Calculated properties

We ran HSE06 on r2SCAN geometries on an O atom (bonded to 2 In and 1 Ga; to 3 In and 1 Ga without the defect; 3.21 Å from the defect) at an O vacancy holding two H (charge +2; as one H on metal and a hydroxyl; the missing O was bonded to 2 Ga and 1 Zn; nearest metals Ga at 1.8 Å, Zn at 1.9 Å, Ga at 2.8 Å, Ga at 3.2 Å and In at 3.5 Å) in amorphous 10:1:1 indium-gallium-zinc oxide (remark: such values missed their lab check; a learned potential made the glass) and found that its quadrupole coupling C_Q of ¹⁷O is 4.72 MHz.
We ran PBEsol on the (3 2 0) face of tungsten disilicide (WSi₂) (C11b structure type, stepped surface vicinal to (110), no reconstruction) (remark: not checked against measurements) and found that its work function is 4.5 eV.